First-principles data

With transition-state theory on optB88-vdW//r2SCAN+rVV10 (no better than guessing on published processes), we obtain for the initial uptake of tricarbonyl(trimethylenemethane)ruthenium after the inhibitor acetylacetone (enol) (100 Pa; a layer with a one-molecule gap in each cell wherever it stays) on clean TiN(100) vs. amorphous Si₃N₄ (4.3 NH₂/nm², 4.3 NH/nm²) (10 Pa precursor partial pressure) (remark: r2SCAN+rVV10 missed its lab check on sticking probabilities; first steps on ideal surfaces, not a film's selectivity; one patch of a glass that a learned potential made; the slab has a lower form; this approach missed its lab check on selectivity; uptake on TiN(100) may be too low) an orders of magnitude in uptake-rate ratio, TiN(100) over Si₃N₄, at 150 °C of -12.4, an orders of magnitude in uptake-rate ratio, TiN(100) over Si₃N₄, at 250 °C of -10.7 and an orders of magnitude in uptake-rate ratio, TiN(100) over Si₃N₄, at 350 °C of -9.4.